DFT results

W2Mo (010) surface in Fmmm, film 11.3 angstroms in thickness by DFT-PBE => work function 4.67 eV
VAu4 (110) surface in I4/m, film 9.0 angstroms in thickness by DFT-PBEsol => work function 4.99 eV